trigonal CuAg2In2 intermetallic in P-3m1 was studied in MACE-MPA-0 (machine-learned potential), where its bulk modulus equals 62 GPa.
Within SevenNet-l3i5 (machine-learned potential), tetragonal PdCoFe4 intermetallic in P4/mmm (remark: doubtful: it relaxed to a cell whose proportions differ from the given one's by over 8%) is found to have a bulk modulus of 245 GPa.
As measured, HfS2 (P-3m1) has a bulk modulus of 31.9 GPa. Within rev-vdW-DF2, HfS2 in R-3m is found to have a bulk modulus of 38 GPa.
Within PET-OMat-S (machine-learned potential), tetragonal ordered Ba0.75Ca0.25S in P4/mmm is found to have a bulk modulus of 43 GPa.
rhombohedral ordered Na0.8Li0.2I in R-3m was studied in SevenNet-0 (machine-learned potential), where its bulk modulus equals 15 GPa.
Within DFT-PBEsol, Fe2GaC in P63/mmc (remark: not the ground state) is found to have a bulk modulus of 204 GPa.
cubic NbIrCu4 intermetallic in F-43m was studied in DFT (LDA), where its bulk modulus equals 258 GPa.
rocksalt CuO was studied in DFT-r2SCAN, where its bulk modulus equals 205 GPa.